Computed values

According to DFT (r2SCAN), an O atom (bonded to 1 Ga and 2 Zn; 3.41 Å from the defect) at interstitial H (charge +1; as a hydroxyl; nearest metals Zn at 2.5 Å, Zn at 2.5 Å, Zn at 2.6 Å, Zn at 2.8 Å and Zn at 2.9 Å) in amorphous Ga-Zn oxide (Ga:Zn = 1:5) (remark: such values missed their lab check; a learned potential made the glass; includes a lasting rearrangement of the glass) has a ¹⁷O quadrupole coupling constant (C_Q) of 4.00 MHz and an asymmetry ηQ of the quadrupole coupling tensor of 0.48.